DFT results

| crystal | symmetry | case | functional | remark | result |
|---|---|---|---|---|---|
| formation of Rh(N(CH₃)₂)(PF₃)₂ and SiH₃Cl from RhCl(PF₃)₂ and SiH₃N(CH₃)₂ by gas-phase ligand exchange | - | - | PBE0-D3(BJ)//ωB97X-D3(BJ) | not checked against measurements | reaction enthalpy at 298 K 20.8 kJ/mol |
| step from cyclo[C(CHC)CH(O)CHCHCHCH]* and O* (initial state) to cyclo[C(CHC)CH(O)CHCCHCH]* and OH* (final state) on the Ru(101̄1) facet | - | - | rev-vdW-DF2 | this method missed its lab check | activation barrier from the separately adsorbed reactants 1.47 eV |
| beta-Si3N4 | P63/m | P on Si's site, charge +1, no free-carrier scattering, 1e20 defects/cm³, averaged over directions | PBEsol (partly with r2SCAN force constants) + T-matrix and Boltzmann transport | the same calculation in r2SCAN missed its lab check on dopants that give free carriers; the defect's scattering is probably a little low; this method makes the pure crystal's conductivity far too high; a defect's relative effect may be much too large | reduction of the lattice thermal conductivity at 300 K 8.1 % |
| InN(0001) 2×2 (N adatoms, H-covered) | - | reaction H* + H* → H2(g) (recombinative desorption) at an adatom and the nearest rest atom (N-H and In-H), surface supercell of 1.30 nm² | RPBE//r2SCAN+rVV10 | r2SCAN+rVV10 missed its lab check on barriers | activation barrier 2.54 eV; reverse barrier (from the adsorbed products) 0.38 eV |
| gaseous Sc(OMe)2 | - | name: dimethoxoscandium | ωB97X-D3(BJ) | - | Sc-O distance (center to ligand) 1.854 Å; O-Sc-O angle 129 degrees |
| germanium | - | iron in an interstitial position (Feᵢ), net charge: +1, number of unpaired electrons: 3 | r²SCAN | rough, as its electronic state depends on the k-points | distance from Fe to Ge (the 10th nearest Ge) 2.95 Å |
| HfO2/SiO2 on Si(001) (model 2) | - | O atom (bonded to 2 Si at 1.62 to 1.70 Å with an angle of 129°; 3.3 Å from the defect's centre; 1.1 Å into the amorphous SiO2 from the Si/SiO2 interface at the channel's lower face) at a Si dangling bond (backed by three Si) (charge -1; 0.3 Å into the Si from the Si/SiO2 interface at the channel's lower face) in a stack | HSE06 | one small model of the interface | intrinsic-atomic-orbital (IAO) charge of O (ground state) -0.90 e |
| hydroxylated monoclinic ZrO2(-111), with 4.5 bridging OH per nm² | - | Cl atom (in Cl3Si; bonded to Si) of the adsorbed product of the step O-H* + SiCl4 → O-SiCl3* + HCl, coverage 0.75 per nm² | r2SCAN on r2SCAN+rVV10 geometries | the product may have lower forms | Bader charge of Cl (ground state) -0.74 e; Bader charge of Cl (with the core hole, counting its charge) 0.04 e; adsorbate's gain of Bader electrons with the core hole (which overstates the charge transfer) 0.14 |
| amorphous InGaZnO_x (In/Ga/Zn molar ratio 2/3/1) | - | O atom (bonded to 2 In and 1 Ga; 3.24 Å from the defect) at an O vacancy holding two H (charge 0; as two H on metals; the missing O was bonded to 1 In and 2 Ga; nearest metals Ga at 1.8 Å, In at 2.1 Å, Ga at 2.5 Å, Zn at 3.3 Å and Ga at 3.4 Å) | r²SCAN | not checked against measurements; a learned potential made the glass; with the core hole its sign may differ | initial-state O 1s binding-energy shift (relative to its element's mean in the defect-free film) 0.02 eV; initial-state O 1s binding-energy shift (relative to the same atom without the defect) 0.02 eV |
| organosilicate glass (SiCOH) with two methyl groups to three Si (modelled as Si27C18O45H54) | - | one H2O molecule, at one cell's bottleneck, centred 2 Å from the nearest atom of the undisturbed glass, closest contact H to H 2.08 Å | rev-vdW-DF2 on r2SCAN+rVV10 geometries | not checked against measurements; the glass is a bond-switching model; a lower path may be missing | barrier to permeation (highest point of the easiest path through the glass, relative to the free gas) 0.02 eV; barrier to diffusion (highest point of the easiest path through the glass, relative to the lowest site) 0.56 eV |
| SiH₂I₂ adsorbed on Si-terminated MnP-type RhSi(011) (axes b < a < c) | - | - | r2SCAN+rVV10//rev-vdW-DF2 | the same calculation in rev-vdW-DF2 missed its lab check on binding energies; some starts fell apart, so it may be short-lived | harmonic free energy of adsorption at 10 Pa (200 °C) 0.44 eV; harmonic free energy of adsorption at 10 Pa (300 °C) 0.70 eV; harmonic free energy of adsorption at 10 Pa (400 °C) 0.96 eV |
| a-In₂O₃ | - | In atom (bonded to 6 O; 3.74 Å from the defect) at interstitial H (charge -1; as H on metal; nearest metals In at 1.9 Å, In at 2.0 Å, In at 2.8 Å, In at 2.8 Å and In at 3.3 Å) | r²SCAN | such values missed their lab check, which had only other elements; a learned potential made the glass; usually not the lowest form at this charge; the sign means little, as η is near 1 | quadrupole coupling C_Q of ¹¹⁵In -258 MHz; field-gradient asymmetry η 0.98 |
| Si at the Σ19 (116)[1-10] symmetric tilt grain boundary in bcc Mo | - | one solute atom per 0.61 nm² | r²SCAN | not checked against measurements | free-surface segregation energy from a substitutional site in bulk Mo (negative if bound) (solute at its most stable site on either fracture surface) -1.74 eV |
| titanium monosilicide | Pnma | C at a vacancy trap on the Si sublattice, C neighbouring 7 Ti and 2 Si, vacancy creation included, C from CH₄ precursor giving off H₂, Si removed to its elemental phase | RPBE on rescaled r2SCAN geometries | not checked against measurements | solution energy (without zero-point energy) 3.44 eV; solution energy (with zero-point energy from r2SCAN) 2.84 eV |
| gaseous tetraethyltin (SnEt4) | - | C atom (bonded to 3 H and C; one of 4 alike), molecule in vacuo | HSE06 ΔSCF on r2SCAN+rVV10 geometries | - | core-level C 1s binding energy (from the vacuum level, calibrated to one measured line) 290.36 eV; core-level C 1s binding-energy shift (relative to C bonded to 4 H in gaseous CH4) -0.48 eV |
| Ti(CH3CH(CH3)O)4 adsorbed on Si-terminated C54-TiSi2(111) precovered with 8.8 Si per nm² | - | 1.82 nm² cell | optB88-vdW//rev-vdW-DF2 | the same calculation in rev-vdW-DF2 missed its lab check on clean surfaces; the search may have missed a lower arrangement of the layer | adsorption energy (negative if bound) -1.96 eV |
| CuAu-I Ga₀.₅Al₀.₅As | - | lead substituting for aluminum (Pb_Al), ordered alloy, chemical potentials referenced to the elemental phases | rev-vdW-DF2 with HSE06 band edges | not checked against measurements | formation energy with Fermi level in mid gap 2.12 eV; most stable charge with Fermi level in mid gap 1 e |
| bare NiSi(010), in the setting Pnma, whose b is the shortest axis versus amorphous SiO2 with 4.1 OH per nm² | - | initial uptake of HfCl4 after the inhibitor butanethiol (100 Pa; a full layer wherever it stays), precursor pressure at the surface 10 Pa | transition-state theory on r2SCAN+rVV10 (no better than guessing on published processes) | this method missed its lab check on sticking probabilities; first steps on ideal surfaces, not a film's selectivity; one patch of a glass that a learned potential made; the limits are for a further step that takes 1 s or no time; the slab has a lower form; this approach missed its lab check on selectivity; uptake on NiSi(010) may be too low | lower limit of log10 of the uptake rate on NiSi(010) over that on SiO2 (250 °C) -9.4; lower limit of log10 of the uptake rate on NiSi(010) over that on SiO2 (350 °C) -10.6; upper limit of log10 of the uptake rate on NiSi(010) over that on SiO2 (250 °C) -6.3; upper limit of log10 of the uptake rate on NiSi(010) over that on SiO2 (350 °C) -6.1 |
| capacitor at V = 0 (film: wurtzite AlN (0001), both electrodes: NbN (111) with N termination) | - | monodomain ferroelectric 8 cation layers thick, rocksalt-structured NbN strained to be commensurate with it, sharp interfaces | PBEsol on r2SCAN+rVV10 geometries | not checked against measurements; an electrode reconstructed | out-of-plane electric field in the film (negative if it opposes the polarization) -4.8 MV/cm |
| bcc Mo(110) / CrB-type ZrAl(001) junction | - | layers listed bottom to top, 14:5 commensurate supercell, up to 2.1% strain, close-packed directions misaligned by 7° between successive crystals | LAK + Landauer transport | the same calculation in r2SCAN missed its lab check on sharp joins of pure metals; an idealized interface; a lower structure may exist | specific resistance 2.37 fΩ m²; mean electron reflection probability (incident from the lower Mo) 78.3 %; mean electron reflection probability (incident from the upper ZrAl) 42.4 %; Landauer conductance per area 0.2544 ×10¹⁵ S/m² |
| scandium trialuminide | Pm3̄m | free-standing [111] NW (diameter 1.68 nm), 92-atom Al₆₉Sc₂₃ repeat unit | r²SCAN | - | mean change in bond length on relaxing from the ideal cut -0.4 %; largest distance between nuclei across the wire 16.1 Å |
| HfAu3 | Pmmn | r2SCAN structure, axes a < c < b | r2SCAN with spin–orbit coupling | - | mean Fermi velocity 6.33 ×10⁵ m/s |
| gas-phase dissociation VCl3(OEt) → VCl3 + OEt | - | - | ωB97M-V//ωB97X-D3(BJ) | not checked against measurements; a structure keeps a stray imaginary mode | bond dissociation energy at 0 K 3.08 eV |
| NiCp2 adsorbed on bare Rh(111) | - | associative (non-dissociative) adsorption at 1.01 nm⁻² | r2SCAN+rVV10 | this method missed its lab check; partly dissociated, with a bond stretched by over 18%; the clean slab may have lower forms | adsorption energy (negative if bound) -3.55 eV |
| H-precovered GaN(0001̄) | - | reaction GaH(g) + H* → GaH2* (insertion in a surface bond) at a surface N atom, three-quarters of the surface atoms H-terminated, A = 1.05 nm² per cell | transition-state theory on RPBE//r2SCAN+rVV10 | not checked against measurements | log10 of the rate of crossing the barrier in s⁻¹ (from the gas at 1 Torr, per free site, 700 °C) 1.2; log10 of the rate of crossing the barrier in s⁻¹ (from the gas at 1 Torr, per free site, 900 °C) 1.6; log10 of the rate of crossing the barrier in s⁻¹ (from the gas at 1 Torr, per free site, 1100 °C) 1.9; log10 of the rate constant of crossing the barrier in s⁻¹ (from the adsorbed state, 700 °C) 7.3; log10 of the rate constant of crossing the barrier in s⁻¹ (from the adsorbed state, 900 °C) 8.3; log10 of the rate constant of crossing the barrier in s⁻¹ (from the adsorbed state, 1100 °C) 9.1 |
| gas-phase dissociation ZrCp⁻ → Zr⁻ + Cp | - | - | ωB97M-V//ωB97X-D3(BJ) | not checked against measurements; spin-contaminated; an atom's spin-orbit lowering may be too small | dissociation energy at 0 K 4.34 eV |
| Os2Al3 | I4/mmm | Os vacancy | r2SCAN + dilute-defect thermodynamics | this method missed its lab check on diffusion in compounds; uses lower magnetic states in which it wasn't relaxed | effective (Arrhenius) formation energy at 300 °C (stoichiometric crystal) 1.86 eV; effective (Arrhenius) formation energy at 300 °C (0.2 at.% excess Al) 1.06 eV; effective (Arrhenius) formation energy at 300 °C (0.2 at.% excess Os) 2.66 eV |
| loss of one H atom from adsorbed CH₃CHCH to the surface, forming CH₂CHCH* and H*, on Si-terminated NiSi₂(111) | - | - | r2SCAN+rVV10//rev-vdW-DF2 | not checked against measurements | reaction energy (each species adsorbed separately) -0.04 eV |
| (101)-oriented α-cristobalite SiO₂ with 4.9 single surface silanol groups per square nanometer | - | etch step (*O)2GeF2 + HF(g) → (*O)GeF3 + *OH (HF breaking the Ge-O back bond; once the site has reacted with 1 HF; Ge in place of the reacting Si atom), in-plane cell area of 1.63 nm² | RPBE//r2SCAN+rVV10 | not checked against measurements | adsorption energy before reaction (negative if bound) -0.32 eV; reaction energy (from the separated reactants to the product) 0.09 eV |
| gaseous RhCp(SMe2)⁻ | - | doublet, anion of: (cyclopentadienyl)(dimethyl sulfide)rhodium | ωB97X-D3(BJ) | - | zero-point energy 4.330 eV |
| low-density amorphous InGaZnO₄ (4.75 g/cm³) | - | In atom (bonded to 5 O; 3.08 Å from the defect) at an O vacancy holding one H (charge -1; as H on metal; the missing O was bonded to 1 Ga and 2 Zn; nearest metals Ga at 1.8 Å, Zn at 2.3 Å, Zn at 2.7 Å, In at 3.1 Å and Ga at 3.8 Å) | LAK on r2SCAN geometries | such values missed their lab check, which had only other elements; a learned potential made the glass; metals trap two of the electrons, and in HSE06 such forms are almost never as stable as charge +1 | quadrupole coupling C_Q of ¹¹⁵In -112 MHz |
| He + As system (two neutral atoms in free space) | - | zero of energy at infinitely separated atoms, lowest electronic state obtained | scalar-relativistic LDA | not checked against measurements | interaction energy (0.07 Å apart) 8023.6 eV; interaction energy (0.1 Å apart) 4703.4 eV; interaction energy (0.125 Å apart) 3281.3 eV; interaction energy (0.15 Å apart) 2389.8 eV; interaction energy (0.2 Å apart) 1367.7 eV; interaction energy (0.25 Å apart) 842.7 eV |